cubic perovskite SrNbO3, 5 GPa
functional: HSE06
electronic density of states near the Fermi level (within about 0.2 eV): 0.165 states/eV per atom

tetragonal SrMnPb in P4/nmm, tetragonal
functional: r2SCAN
remark: not the ground state
magnetic moment per atom: 1.5 μB/atom

Pb3Cd2Te5 in R-3m
functional: PBEsol
ΔE_f: -0.3 eV per atom

orthorhombic NaIn2Br3 in Immm, orthorhombic
functional: r2SCAN
cell volume per atom: 33 Å³/atom